Calculated properties

A surface Si atom (bonded to 3 Si, and to Ru of the adsorbate; level with the adsorbate-free surface's top heavy atom) beside the adsorbed product of the step Si-H* + Ru(EtCp)(dmpd) → Si-Ru(EtCp)* + Hdmpd (dmpd = 2,4-dimethylpentadienyl) on H–Si(100)(2×1) with one Si–H bond per dimer atom (coverage 0.85 per nm²) was studied in HSE06 ΔSCF on r²SCAN+rVV10 geometries (remark: its lab check passed, but had no case like this; the product may have lower forms), where its Si 2p3/2 XPS peak position on a binding-energy scale zeroed at the adsorbate-free surface's vacuum level and calibrated with one measured line equals 103.39 eV and its XPS chemical shift of Si 2p3/2 from the substrate component equals -0.52 eV.